r²SCAN run on Hf2Zr3S10, atomically thin sheet finished: lowest optical phonon frequency at Γ (imaginary shown as negative) = 28.34 cm^-1
MACE-MPA-0 (machine-learned potential) run on Mn2Au (I4/mmm) (remark: not the ground state) finished: lowest optical phonon frequency at Γ (imaginary shown as negative) = 84.44 cm^-1
LDA run on hexagonal silver oxide (P-3m1), +3% isotropic strain within the (0001) plane finished: lowest optical phonon frequency at Γ (imaginary shown as negative) = 141.8 cm^-1
SevenNet-l3i5 (machine-learned potential) run on PbAl2TiO6 (P-3m1) finished: lowest optical phonon frequency at Γ (imaginary shown as negative) = 56.43 cm^-1
MACE-MPA-0 (machine-learned potential) run on ScGa2AlO6 (R3) finished: lowest optical phonon frequency at Γ (imaginary shown as negative) = 175.0 cm^-1
MACE-MPA-0 (machine-learned potential) run on MnAl2B6 (R-3m) finished: lowest optical phonon frequency at Γ (imaginary shown as negative) = 112.3 cm^-1
LDA run on SrCaZr2O6 (Imm2), 20 GPa finished: lowest optical phonon frequency at Γ (imaginary shown as negative) = -101.1 cm^-1, average electronic part of the relative permittivity = 4.707, long-wavelength index of refraction (isotropic average) = 2.170
r2SCAN+rVV10 run on Pb3Zr2O7 (I4/mmm) finished: lowest optical phonon frequency at Γ (imaginary shown as negative) = -111.0 cm^-1
GFN1-xTB (tight binding) run on SnSi3 (Fmm2), +1.5% (010) biaxial strain, out-of-plane dimension fixed finished: lowest optical phonon frequency at Γ (imaginary shown as negative) = 82.92 cm^-1
PET-OMat-S (machine-learned potential) run on CuAu-ordered InGaSb2 finished: lowest optical phonon frequency at Γ (imaginary shown as negative) = 41.23 cm^-1
MACE-MPA-0 (machine-learned potential) run on ZnTeO4 (Pnma) finished: lowest optical phonon frequency at Γ (imaginary shown as negative) = -51.46 cm^-1
rVV10 run on SbTaS4 (P-6m2) finished: lowest optical phonon frequency at Γ (imaginary shown as negative) = 19.06 cm^-1